Relaxed structures from a DFT study of these cases:
- TiI4 adsorbed on a full inhibitor layer of butanethiol (bound by BuSH → C4H9S* + ½ H2; 5.6 per nm²) on bare TiN(100)
- the reaction TiI4 → TiI3* + I* at a full inhibitor layer of butanethiol (bound by BuSH → C4H9S* + ½ H2; 5.6 per nm²) on bare TiN(100)
- the reaction [C4H9S]* + TiI4 → I* + [C4H9S]TiI3 at a full inhibitor layer of butanethiol (bound by BuSH → C4H9S* + ½ H2; 5.6 per nm²) on bare TiN(100)
- TiI4 adsorbed on a full inhibitor layer of butanethiol (bound by BuSH → C4H9S* + ½ H2; 5.6 per nm²), less one molecule per cell, on bare TiN(100)
- the reaction TiI4 → TiI3* + I* at a full inhibitor layer of butanethiol (bound by BuSH → C4H9S* + ½ H2; 5.6 per nm²), less one molecule per cell, on bare TiN(100)
- the reaction [C4H9S]* + TiI4 → I* + [C4H9S]TiI3* at a full inhibitor layer of butanethiol (bound by BuSH → C4H9S* + ½ H2; 5.6 per nm²), less one molecule per cell, on bare TiN(100)

They can include metastable forms and reference structures, such as a clean host or a free molecule. Learned potentials proposed many of the starting structures, and made any amorphous part.

A slab (C40H90I4N80S10Ti81), relaxed in r2SCAN+rVV10 with the first 80 atoms held:
305
Lattice="13.3585 0 0 0 13.3585 0 0 0 32.5" pbc="T T F"
N 0 0 6
N 6.679 0 6
Ti 4.676 0.668 6
Ti 11.355 0.668 6
N 2.672 1.336 6
N 9.351 1.336 6
Ti 0.668 2.004 6
Ti 7.347 2.004 6
N 5.343 2.672 6
N 12.023 2.672 6
Ti 3.34 3.34 6
Ti 10.019 3.34 6
N 1.336 4.008 6
N 8.015 4.008 6
Ti 6.011 4.676 6
Ti 12.691 4.676 6
N 4.008 5.343 6
N 10.687 5.343 6
Ti 2.004 6.011 6
Ti 8.683 6.011 6
N 0 6.679 6
N 6.679 6.679 6
Ti 4.676 7.347 6
Ti 11.355 7.347 6
N 2.672 8.015 6
N 9.351 8.015 6
Ti 0.668 8.683 6
Ti 7.347 8.683 6
N 5.343 9.351 6
N 12.023 9.351 6
Ti 3.34 10.019 6
Ti 10.019 10.019 6
N 1.336 10.687 6
N 8.015 10.687 6
Ti 6.011 11.355 6
Ti 12.691 11.355 6
N 4.008 12.023 6
N 10.687 12.023 6
Ti 2.004 12.691 6
Ti 8.683 12.691 6
Ti 0 0 8.112
Ti 6.679 0 8.112
N 4.676 0.668 8.112
N 11.355 0.668 8.112
Ti 2.672 1.336 8.112
Ti 9.351 1.336 8.112
N 0.668 2.004 8.112
N 7.347 2.004 8.112
Ti 5.343 2.672 8.112
Ti 12.023 2.672 8.112
N 3.34 3.34 8.112
N 10.019 3.34 8.112
Ti 1.336 4.008 8.112
Ti 8.015 4.008 8.112
N 6.011 4.676 8.112
N 12.691 4.676 8.112
Ti 4.008 5.343 8.112
Ti 10.687 5.343 8.112
N 2.004 6.011 8.112
N 8.683 6.011 8.112
Ti 0 6.679 8.112
Ti 6.679 6.679 8.112
N 4.676 7.347 8.112
N 11.355 7.347 8.112
Ti 2.672 8.015 8.112
Ti 9.351 8.015 8.112
N 0.668 8.683 8.112
N 7.347 8.683 8.112
Ti 5.343 9.351 8.112
Ti 12.023 9.351 8.112
N 3.34 10.019 8.112
N 10.019 10.019 8.112
Ti 1.336 10.687 8.112
Ti 8.015 10.687 8.112
N 6.011 11.355 8.112
N 12.691 11.355 8.112
Ti 4.008 12.023 8.112
Ti 10.687 12.023 8.112
N 2.004 12.691 8.112
N 8.683 12.691 8.112
Ti 4.662 0.661 10.236
Ti 11.367 0.674 10.223
Ti 0.655 1.997 10.236
Ti 7.36 2.01 10.222
Ti 3.351 3.345 10.224
Ti 10.006 3.332 10.236
Ti 5.998 4.668 10.236
Ti 12.703 4.681 10.223
Ti 1.99 6.004 10.236
Ti 8.695 6.017 10.223
Ti 11.341 7.34 10.236
Ti 4.687 7.352 10.223
Ti 0.68 8.689 10.224
Ti 7.334 8.675 10.235
Ti 3.326 10.012 10.236
Ti 10.031 10.024 10.223
Ti 12.677 11.347 10.236
Ti 6.023 11.361 10.222
Ti 2.016 12.697 10.224
Ti 8.67 12.683 10.235
N 6.673 0.009 10.265
N 2.665 1.344 10.266
N 9.355 1.326 10.268
N 5.347 2.662 10.269
N 12.017 2.68 10.266
N 1.34 3.997 10.269
N 8.009 4.016 10.266
N 10.691 5.333 10.269
N 4.001 5.352 10.267
N 6.683 6.669 10.269
N 13.352 6.687 10.266
N 2.675 8.005 10.269
N 9.345 8.023 10.266
N 12.026 9.34 10.269
N 5.337 9.359 10.265
N 1.329 10.695 10.266
N 8.019 10.676 10.268
N 4.011 12.012 10.268
N 10.68 12.031 10.266
N 0.004 13.348 10.269
N 4.607 0.635 12.292
N 11.414 0.698 12.256
N 0.6 1.971 12.293
N 7.408 2.035 12.252
N 9.951 3.307 12.293
N 3.399 3.37 12.256
N 5.943 4.643 12.293
N 12.75 4.705 12.255
N 1.935 5.979 12.293
N 8.743 6.041 12.255
N 11.286 7.314 12.292
N 4.735 7.377 12.256
N 0.727 8.713 12.256
N 7.278 8.65 12.291
N 3.27 9.986 12.292
N 10.078 10.049 12.256
N 12.621 11.322 12.29
N 6.072 11.386 12.252
N 2.063 12.721 12.258
N 8.614 12.658 12.29
Ti 6.672 0.022 12.374
Ti 9.365 1.314 12.372
Ti 2.664 1.358 12.377
Ti 5.358 2.65 12.372
Ti 12.015 2.693 12.376
Ti 1.35 3.984 12.373
Ti 8.007 4.03 12.376
Ti 10.702 5.32 12.372
Ti 3.999 5.366 12.377
Ti 6.694 6.656 12.372
Ti 13.35 6.701 12.376
Ti 2.686 7.992 12.373
Ti 9.342 8.038 12.375
Ti 12.037 9.328 12.372
Ti 5.335 9.373 12.373
Ti 1.327 10.709 12.376
Ti 8.029 10.664 12.372
Ti 4.022 12.001 12.371
Ti 10.678 12.045 12.375
Ti 0.014 13.336 12.373
S 10.268 0.082 14.506
S 6.276 1.42 14.503
S 2.265 2.75 14.514
S 11.619 4.08 14.511
S 7.609 5.425 14.51
S 3.595 6.762 14.513
S 12.943 8.091 14.508
S 8.932 9.434 14.509
S 4.934 10.77 14.5
S 0.907 12.101 14.509
H 10.762 7.265 15.144
H 2.754 9.951 15.141
H 12.079 11.282 15.137
H 4.099 0.608 15.167
H 0.091 1.929 15.181
H 9.444 3.256 15.17
H 5.43 4.608 15.166
H 1.416 5.947 15.171
H 6.749 8.62 15.154
H 8.088 12.623 15.157
C 5.058 0.754 15.678
C 1.05 2.075 15.69
C 10.4 3.407 15.684
C 6.386 4.759 15.682
C 2.371 6.099 15.687
C 11.713 7.418 15.668
C 7.702 8.769 15.675
C 3.704 10.109 15.664
C 13.029 11.431 15.664
C 9.043 12.77 15.674
H 1.415 1.088 15.984
H 10.765 2.422 15.984
H 6.748 3.774 15.986
H 2.733 5.115 15.994
H 12.077 6.434 15.973
H 8.061 7.784 15.98
H 4.065 9.129 15.982
H 0.029 10.445 15.968
H 9.404 11.784 15.973
H 5.418 13.126 15.979
H 1.777 7.973 16.549
H 11.109 9.285 16.537
H 7.105 10.64 16.543
H 3.113 11.995 16.498
H 12.414 13.292 16.538
H 8.45 1.278 16.553
H 4.474 2.625 16.551
H 0.459 3.936 16.583
H 9.81 5.275 16.56
H 5.794 6.63 16.551
C 3.526 11.044 16.849
C 8.88 0.326 16.879
C 4.905 1.673 16.879
C 0.895 2.983 16.901
C 10.236 4.322 16.888
C 6.221 5.679 16.883
C 2.204 7.023 16.884
C 11.535 8.334 16.869
C 7.531 9.688 16.875
C 12.852 12.345 16.868
H 9.87 0.55 17.293
H 5.898 1.898 17.285
H 1.887 3.209 17.309
H 11.226 4.543 17.306
H 7.21 5.903 17.299
H 3.193 7.25 17.301
H 12.52 8.559 17.296
H 8.519 9.913 17.296
H 4.509 11.266 17.281
H 0.479 12.58 17.284
H 9.667 7.491 17.527
H 5.668 8.843 17.54
H 1.65 10.211 17.49
H 11.001 11.479 17.543
H 3.048 0.841 17.576
H 12.402 2.129 17.588
H 8.371 3.484 17.558
H 4.357 4.841 17.555
H 0.342 6.183 17.558
H 7.02 12.84 17.557
C 10.655 7.714 17.949
C 2.626 10.455 17.927
C 4.044 1.062 17.978
C 0.036 2.356 17.994
C 9.361 3.706 17.974
C 5.347 5.065 17.971
C 1.329 6.415 17.975
C 6.654 9.073 17.96
C 11.988 11.719 17.957
C 8.012 13.065 17.969
H 11.08 6.751 18.248
H 4.47 0.097 18.273
H 0.469 1.393 18.286
H 9.785 2.741 18.272
H 5.772 4.102 18.271
H 1.757 5.455 18.285
H 7.083 8.113 18.265
H 3.048 9.505 18.271
H 12.428 10.762 18.26
H 8.441 12.101 18.264
H 2.015 12.346 18.814
H 11.398 0.218 18.922
H 7.434 1.561 18.944
H 8.779 5.561 18.945
H 4.762 6.923 18.94
H 0.738 8.282 18.924
H 10.064 9.567 18.924
H 6.052 10.929 18.924
H 3.472 2.919 18.954
H 12.816 4.206 18.979
C 2.439 11.385 19.116
C 7.869 0.591 19.199
C 3.917 1.953 19.206
C 13.257 3.237 19.228
C 9.216 4.593 19.203
C 5.2 5.955 19.198
C 1.174 7.317 19.193
C 10.506 8.6 19.177
C 6.494 9.964 19.186
C 11.834 12.608 19.183
H 11.479 8.797 19.633
H 3.39 11.589 19.614
H 8.842 0.779 19.662
H 4.896 2.148 19.651
H 0.873 3.428 19.685
H 10.187 4.785 19.665
H 6.171 6.149 19.661
H 2.141 7.517 19.662
H 7.46 10.162 19.657
H 12.803 12.799 19.651
H 0.53 6.86 19.947
H 9.873 8.13 19.934
H 5.849 9.496 19.933
H 1.767 10.945 19.856
H 11.193 12.141 19.934
H 7.228 0.125 19.951
H 3.293 1.484 19.969
H 12.624 2.764 19.983
H 8.576 4.126 19.955
H 4.561 5.489 19.95
I 1.272 0.4 22.189
I 13.084 9.885 22.152
I 3.821 10.471 22.799
Ti 1.48 11.419 23.215
I 1.061 11.563 25.723

A slab (C40H90I4N80S10Ti81), relaxed in r2SCAN+rVV10 with the first 80 atoms held:
305
Lattice="13.3585 0 0 0 13.3585 0 0 0 32.5" pbc="T T F"
N 0 0 6
N 6.679 0 6
Ti 4.676 0.668 6
Ti 11.355 0.668 6
N 2.672 1.336 6
N 9.351 1.336 6
Ti 0.668 2.004 6
Ti 7.347 2.004 6
N 5.343 2.672 6
N 12.023 2.672 6
Ti 3.34 3.34 6
Ti 10.019 3.34 6
N 1.336 4.008 6
N 8.015 4.008 6
Ti 6.011 4.676 6
Ti 12.691 4.676 6
N 4.008 5.343 6
N 10.687 5.343 6
Ti 2.004 6.011 6
Ti 8.683 6.011 6
N 0 6.679 6
N 6.679 6.679 6
Ti 4.676 7.347 6
Ti 11.355 7.347 6
N 2.672 8.015 6
N 9.351 8.015 6
Ti 0.668 8.683 6
Ti 7.347 8.683 6
N 5.343 9.351 6
N 12.023 9.351 6
Ti 3.34 10.019 6
Ti 10.019 10.019 6
N 1.336 10.687 6
N 8.015 10.687 6
Ti 6.011 11.355 6
Ti 12.691 11.355 6
N 4.008 12.023 6
N 10.687 12.023 6
Ti 2.004 12.691 6
Ti 8.683 12.691 6
Ti 0 0 8.112
Ti 6.679 0 8.112
N 4.676 0.668 8.112
N 11.355 0.668 8.112
Ti 2.672 1.336 8.112
Ti 9.351 1.336 8.112
N 0.668 2.004 8.112
N 7.347 2.004 8.112
Ti 5.343 2.672 8.112
Ti 12.023 2.672 8.112
N 3.34 3.34 8.112
N 10.019 3.34 8.112
Ti 1.336 4.008 8.112
Ti 8.015 4.008 8.112
N 6.011 4.676 8.112
N 12.691 4.676 8.112
Ti 4.008 5.343 8.112
Ti 10.687 5.343 8.112
N 2.004 6.011 8.112
N 8.683 6.011 8.112
Ti 0 6.679 8.112
Ti 6.679 6.679 8.112
N 4.676 7.347 8.112
N 11.355 7.347 8.112
Ti 2.672 8.015 8.112
Ti 9.351 8.015 8.112
N 0.668 8.683 8.112
N 7.347 8.683 8.112
Ti 5.343 9.351 8.112
Ti 12.023 9.351 8.112
N 3.34 10.019 8.112
N 10.019 10.019 8.112
Ti 1.336 10.687 8.112
Ti 8.015 10.687 8.112
N 6.011 11.355 8.112
N 12.691 11.355 8.112
Ti 4.008 12.023 8.112
Ti 10.687 12.023 8.112
N 2.004 12.691 8.112
N 8.683 12.691 8.112
Ti 4.662 0.661 10.234
Ti 11.366 0.674 10.222
Ti 0.655 1.997 10.234
Ti 7.358 2.01 10.222
Ti 3.351 3.345 10.223
Ti 10.006 3.334 10.234
Ti 5.998 4.669 10.235
Ti 12.702 4.681 10.223
Ti 1.99 6.004 10.235
Ti 8.694 6.017 10.223
Ti 11.341 7.34 10.235
Ti 4.686 7.352 10.223
Ti 0.679 8.688 10.223
Ti 7.334 8.676 10.234
Ti 3.326 10.012 10.234
Ti 10.029 10.024 10.222
Ti 12.677 11.348 10.234
Ti 6.022 11.36 10.222
Ti 2.015 12.696 10.223
Ti 8.669 12.684 10.234
N 6.673 0.008 10.265
N 2.665 1.344 10.266
N 9.354 1.327 10.267
N 5.346 2.662 10.268
N 12.016 2.68 10.266
N 1.339 3.998 10.269
N 8.009 4.016 10.266
N 10.69 5.334 10.268
N 4.001 5.351 10.266
N 6.682 6.67 10.269
N 13.352 6.687 10.266
N 2.675 8.005 10.268
N 9.345 8.023 10.266
N 12.026 9.341 10.268
N 5.337 9.359 10.266
N 1.329 10.695 10.266
N 8.018 10.677 10.268
N 4.01 12.013 10.268
N 10.68 12.031 10.265
N 0.003 13.349 10.267
N 4.606 0.636 12.291
N 11.414 0.699 12.256
N 0.6 1.972 12.292
N 7.405 2.035 12.256
N 9.951 3.308 12.293
N 3.397 3.37 12.258
N 5.943 4.644 12.293
N 12.749 4.706 12.256
N 1.935 5.979 12.292
N 8.742 6.041 12.257
N 11.286 7.315 12.292
N 4.733 7.377 12.258
N 0.726 8.713 12.257
N 7.278 8.651 12.292
N 3.27 9.987 12.291
N 10.076 10.049 12.257
N 12.619 11.322 12.287
N 6.07 11.385 12.256
N 2.063 12.72 12.26
N 8.612 12.658 12.288
Ti 6.67 0.022 12.376
Ti 9.363 1.315 12.372
Ti 2.662 1.358 12.378
Ti 5.356 2.649 12.373
Ti 12.014 2.694 12.377
Ti 1.349 3.984 12.374
Ti 8.006 4.03 12.377
Ti 10.701 5.32 12.373
Ti 3.998 5.366 12.378
Ti 6.692 6.656 12.374
Ti 13.349 6.701 12.377
Ti 2.685 7.992 12.374
Ti 9.341 8.038 12.377
Ti 12.035 9.327 12.372
Ti 5.334 9.373 12.376
Ti 1.325 10.71 12.376
Ti 8.028 10.664 12.373
Ti 4.021 12 12.372
Ti 10.676 12.045 12.374
Ti 0.013 13.337 12.372
S 10.261 0.09 14.502
S 6.268 1.42 14.51
S 2.265 2.749 14.516
S 11.621 4.087 14.513
S 7.606 5.426 14.514
S 3.594 6.759 14.514
S 12.948 8.095 14.513
S 8.937 9.435 14.515
S 4.929 10.767 14.507
S 0.896 12.106 14.507
H 2.744 9.949 15.128
H 12.054 11.309 15.111
H 4.09 0.616 15.18
H 0.089 1.936 15.185
H 9.443 3.277 15.177
H 5.426 4.617 15.172
H 1.415 5.947 15.173
H 10.77 7.277 15.169
H 6.756 8.623 15.165
H 8.075 12.648 15.153
C 13 11.445 15.647
C 5.052 0.75 15.687
C 1.05 2.073 15.693
C 10.403 3.419 15.688
C 6.383 4.76 15.686
C 2.372 6.091 15.686
C 11.726 7.425 15.684
C 7.71 8.772 15.684
C 3.689 10.105 15.661
C 9.032 12.784 15.668
H 1.41 1.082 15.981
H 10.761 2.431 15.986
H 6.741 3.773 15.986
H 2.731 5.103 15.985
H 12.088 6.439 15.985
H 8.069 7.787 15.991
H 4.045 9.122 15.979
H 13.344 10.455 15.952
H 9.385 11.794 15.965
H 5.408 13.118 15.977
H 8.461 1.297 16.549
H 7.125 10.648 16.549
H 3.115 11.996 16.494
H 12.398 13.312 16.52
H 4.487 2.618 16.58
H 0.48 3.936 16.596
H 9.835 5.292 16.57
H 5.805 6.633 16.563
H 1.789 7.961 16.565
H 11.139 9.294 16.558
C 3.495 11.033 16.849
C 8.882 0.34 16.874
C 4.909 1.66 16.898
C 0.901 2.975 16.909
C 10.247 4.332 16.895
C 6.223 5.676 16.891
C 2.213 7.006 16.892
C 11.562 8.34 16.888
C 7.538 9.692 16.884
C 12.822 12.358 16.85
H 9.875 0.554 17.284
H 5.905 1.872 17.305
H 1.895 3.184 17.324
H 11.238 4.538 17.318
H 7.214 5.889 17.312
H 3.203 7.224 17.308
H 12.551 8.559 17.308
H 8.524 9.905 17.315
H 4.467 11.228 17.316
H 0.447 12.581 17.277
H 1.58 10.238 17.408
H 5.658 8.869 17.526
H 10.952 11.521 17.511
H 3.044 0.843 17.59
H 12.39 2.151 17.582
H 8.366 3.522 17.552
H 4.349 4.856 17.556
H 0.342 6.185 17.571
H 9.691 7.513 17.554
H 7.012 12.888 17.565
C 2.542 10.455 17.887
C 11.942 11.739 17.929
C 4.043 1.048 17.994
C 0.028 2.351 17.993
C 9.358 3.723 17.974
C 5.341 5.064 17.974
C 1.338 6.394 17.981
C 10.682 7.728 17.972
C 6.642 9.086 17.959
C 8.011 13.092 17.968
H 2.929 9.492 18.239
H 12.364 10.772 18.223
H 4.457 0.076 18.283
H 0.442 1.375 18.27
H 9.765 2.748 18.264
H 5.754 4.093 18.267
H 1.754 5.423 18.272
H 11.1 6.76 18.269
H 7.055 8.12 18.267
H 8.424 12.121 18.259
H 1.993 12.37 18.763
H 11.382 0.238 18.912
H 7.481 1.601 18.948
H 10.111 9.585 18.947
H 6.061 10.953 18.914
H 3.497 2.907 18.981
H 12.848 4.2 19.003
H 8.807 5.58 18.96
H 4.782 6.922 18.957
H 0.787 8.254 18.967
C 2.33 11.378 19.078
C 7.898 0.622 19.199
C 3.927 1.932 19.228
C 13.266 3.218 19.239
C 9.224 4.601 19.21
C 5.206 5.947 19.208
C 1.214 7.278 19.215
C 10.542 8.614 19.203
C 6.479 9.979 19.182
C 11.802 12.619 19.163
H 3.258 11.514 19.64
H 12.775 12.79 19.63
H 8.879 0.789 19.654
H 4.909 2.109 19.675
H 0.886 3.378 19.701
H 10.197 4.769 19.679
H 6.18 6.122 19.673
H 2.193 7.457 19.668
H 11.514 8.799 19.667
H 7.441 10.16 19.669
H 1.583 10.976 19.766
H 5.813 9.525 19.92
H 11.152 12.157 19.911
H 7.253 0.169 19.954
H 3.296 1.468 19.989
H 12.621 2.748 19.986
H 8.571 4.139 19.954
H 4.559 5.483 19.956
H 0.577 6.817 19.973
H 9.898 8.149 19.953
I 5.214 12.5 22.104
I 1.196 0.254 22.191
I 2.274 9.569 22.67
Ti 2.934 11.996 23.16
I 3.083 12.337 25.68

A slab (C36H81I4N80S9Ti81), relaxed in r2SCAN+rVV10 with the first 80 atoms held:
291
Lattice="13.3585 0 0 0 13.3585 0 0 0 32.5" pbc="T T F"
N 0 0 6
N 6.679 0 6
Ti 4.676 0.668 6
Ti 11.355 0.668 6
N 2.672 1.336 6
N 9.351 1.336 6
Ti 0.668 2.004 6
Ti 7.347 2.004 6
N 5.343 2.672 6
N 12.023 2.672 6
Ti 3.34 3.34 6
Ti 10.019 3.34 6
N 1.336 4.008 6
N 8.015 4.008 6
Ti 6.011 4.676 6
Ti 12.691 4.676 6
N 4.008 5.343 6
N 10.687 5.343 6
Ti 2.004 6.011 6
Ti 8.683 6.011 6
N 0 6.679 6
N 6.679 6.679 6
Ti 4.676 7.347 6
Ti 11.355 7.347 6
N 2.672 8.015 6
N 9.351 8.015 6
Ti 0.668 8.683 6
Ti 7.347 8.683 6
N 5.343 9.351 6
N 12.023 9.351 6
Ti 3.34 10.019 6
Ti 10.019 10.019 6
N 1.336 10.687 6
N 8.015 10.687 6
Ti 6.011 11.355 6
Ti 12.691 11.355 6
N 4.008 12.023 6
N 10.687 12.023 6
Ti 2.004 12.691 6
Ti 8.683 12.691 6
Ti 0 0 8.112
Ti 6.679 0 8.112
N 4.676 0.668 8.112
N 11.355 0.668 8.112
Ti 2.672 1.336 8.112
Ti 9.351 1.336 8.112
N 0.668 2.004 8.112
N 7.347 2.004 8.112
Ti 5.343 2.672 8.112
Ti 12.023 2.672 8.112
N 3.34 3.34 8.112
N 10.019 3.34 8.112
Ti 1.336 4.008 8.112
Ti 8.015 4.008 8.112
N 6.011 4.676 8.112
N 12.691 4.676 8.112
Ti 4.008 5.343 8.112
Ti 10.687 5.343 8.112
N 2.004 6.011 8.112
N 8.683 6.011 8.112
Ti 0 6.679 8.112
Ti 6.679 6.679 8.112
N 4.676 7.347 8.112
N 11.355 7.347 8.112
Ti 2.672 8.015 8.112
Ti 9.351 8.015 8.112
N 0.668 8.683 8.112
N 7.347 8.683 8.112
Ti 5.343 9.351 8.112
Ti 12.023 9.351 8.112
N 3.34 10.019 8.112
N 10.019 10.019 8.112
Ti 1.336 10.687 8.112
Ti 8.015 10.687 8.112
N 6.011 11.355 8.112
N 12.691 11.355 8.112
Ti 4.008 12.023 8.112
Ti 10.687 12.023 8.112
N 2.004 12.691 8.112
N 8.683 12.691 8.112
Ti 4.695 0.654 10.213
Ti 11.374 0.672 10.217
N 2.678 1.336 10.234
Ti 0.652 1.997 10.209
Ti 7.364 2.022 10.24
Ti 10.023 3.32 10.245
Ti 5.995 4.661 10.244
Ti 12.701 4.686 10.221
N 10.681 5.346 10.24
Ti 1.981 6.004 10.24
Ti 8.664 6.026 10.209
Ti 4.682 7.335 10.24
Ti 11.338 7.373 10.221
Ti 0.679 8.689 10.222
Ti 7.328 8.678 10.236
Ti 3.331 10 10.232
Ti 10.025 10.034 10.22
Ti 12.676 11.344 10.231
Ti 6.028 11.357 10.222
Ti 2.019 12.666 10.202
Ti 8.674 12.699 10.245
N 6.686 0.012 10.268
N 9.362 1.331 10.278
N 5.342 2.666 10.273
N 12.026 2.68 10.259
Ti 3.339 3.361 10.255
N 1.329 4.001 10.275
N 8.016 4.015 10.276
N 3.993 5.346 10.282
N 6.671 6.668 10.273
N 13.344 6.692 10.266
N 2.673 7.998 10.273
N 9.337 8.032 10.261
N 5.335 9.352 10.269
N 12.025 9.35 10.264
N 1.331 10.686 10.263
N 8.02 10.683 10.269
N 4.019 12.004 10.257
N 10.683 12.036 10.268
N 0.012 13.341 10.261
N 4.622 0.619 12.247
N 11.446 0.695 12.245
Ti 2.692 1.334 12.213
N 0.713 1.936 12.241
Ti 10.679 5.349 12.221
N 8.726 6.056 12.237
N 2.079 12.698 12.219
N 7.422 2.04 12.292
N 5.938 4.639 12.307
N 12.65 4.745 12.284
N 1.906 5.98 12.296
N 11.277 7.341 12.28
N 4.725 7.372 12.274
N 0.718 8.71 12.258
N 7.276 8.651 12.295
N 3.273 9.98 12.292
N 10.077 10.058 12.252
N 12.63 11.329 12.297
N 6.073 11.385 12.254
N 8.619 12.666 12.298
Ti 6.669 0.039 12.369
Ti 9.39 1.334 12.387
Ti 5.346 2.665 12.385
Ti 12.06 2.666 12.374
N 3.325 3.327 12.441
N 10.036 3.347 12.418
Ti 1.274 3.999 12.366
Ti 8.025 4.024 12.39
Ti 3.972 5.335 12.401
Ti 6.692 6.646 12.379
Ti 13.326 6.723 12.368
Ti 2.684 7.982 12.373
Ti 9.329 8.057 12.369
Ti 12.032 9.339 12.376
Ti 5.336 9.366 12.38
Ti 1.333 10.707 12.371
Ti 8.026 10.68 12.374
Ti 4.032 11.98 12.358
Ti 10.685 12.054 12.378
Ti 0.035 13.319 12.368
S 10.286 0.112 14.496
S 6.073 1.464 14.519
S 13.292 3 14.527
S 7.667 5.414 14.529
S 3.579 6.701 14.531
S 12.931 8.173 14.539
S 8.929 9.477 14.506
S 4.927 10.783 14.51
S 0.98 12.172 14.484
H 3.941 0.368 14.741
H 12.033 5.003 14.919
H 10.366 3.221 15.144
H 1.38 5.907 15.145
H 8.085 12.675 15.096
H 5.52 4.569 15.22
H 6.756 8.659 15.177
H 2.752 9.95 15.167
H 12.16 11.455 15.235
H 10.745 7.413 15.263
C 4.607 0.904 15.431
H 3.526 2.767 15.373
C 12.271 4.122 15.529
C 9.011 12.884 15.644
C 6.474 4.739 15.73
C 2.333 6.017 15.675
C 7.71 8.825 15.69
C 3.705 10.114 15.683
C 13.125 11.627 15.722
C 11.703 7.602 15.761
C 10.999 3.433 16.012
H 6.852 3.762 16.046
H 2.671 5.019 15.967
H 8.079 7.848 16.012
H 4.075 9.134 15.996
C 3.857 2.032 16.122
H 0.116 10.666 16.107
H 9.361 11.934 16.057
H 4.944 0.161 16.158
H 2.012 0.945 16.186
H 12.068 6.654 16.158
H 8.405 1.48 16.283
H 12.667 0.253 16.404
H 11.265 2.458 16.435
H 12.886 4.459 16.368
H 11.098 9.521 16.53
H 7.1 10.707 16.526
H 3.044 11.964 16.546
H 5.91 6.631 16.572
H 1.775 7.884 16.569
C 8.77 0.553 16.738
H 10.046 5.257 16.675
H 4.531 2.562 16.803
H 1.474 3.303 16.828
C 13.008 12.662 16.832
C 2.651 1.496 16.884
C 6.292 5.666 16.921
C 2.18 6.919 16.894
C 11.536 8.59 16.906
C 7.537 9.765 16.874
C 3.528 11.041 16.878
C 10.209 4.238 17.044
H 9.212 3.792 17.133
H 9.719 0.793 17.231
H 3.173 7.12 17.312
H 12.526 8.843 17.305
H 8.523 10.009 17.288
H 4.515 11.323 17.265
H 0.643 12.849 17.252
H 6.859 13.083 17.27
H 7.269 5.858 17.383
H 4.361 4.919 17.503
H 11.074 12.032 17.539
H 2.996 0.771 17.632
C 1.839 2.584 17.563
H 0.296 6.131 17.573
H 9.682 7.773 17.638
H 5.681 8.924 17.562
H 1.73 10.117 17.62
C 7.771 0.062 17.777
C 5.341 5.088 17.964
C 1.294 6.324 17.983
C 10.676 8.019 18.029
C 6.67 9.162 17.973
C 2.718 10.404 18.001
C 12.071 12.226 17.951
H 0.969 2.169 18.079
H 6.94 1.989 18.312
H 2.438 3.122 18.303
H 5.701 4.101 18.28
H 1.692 5.349 18.287
H 7.101 8.206 18.288
H 3.203 9.471 18.311
H 8.18 12.539 18.284
C 10.868 4.26 18.416
H 11.866 4.705 18.388
H 11.113 7.072 18.366
H 12.42 11.273 18.366
H 11.645 0.871 18.663
C 7.428 1.137 18.797
H 10.978 3.243 18.805
H 4.821 6.974 18.91
H 0.745 8.196 18.94
H 10.129 9.928 18.912
H 6.082 11.036 18.901
H 2.036 12.243 18.936
H 10.277 4.828 19.138
C 11.985 13.267 19.059
C 5.187 5.981 19.187
C 1.174 7.226 19.204
C 10.55 8.966 19.215
C 6.521 10.076 19.181
C 2.56 11.323 19.205
H 8.328 1.511 19.293
H 12.964 0.075 19.516
H 6.755 0.761 19.569
H 7.493 10.282 19.637
H 3.534 11.607 19.611
H 6.143 6.116 19.699
H 2.155 7.41 19.651
H 11.528 9.163 19.661
H 11.294 12.966 19.849
H 4.485 5.553 19.904
H 5.884 9.626 19.945
H 0.542 6.774 19.971
H 9.908 8.549 19.993
H 1.994 10.84 20.005
I 4.11 2.227 20.813
I 0.117 3.414 21.094
Ti 2.36 3.342 22.323
I 3.08 5.737 22.852
I 2.117 2.001 24.477
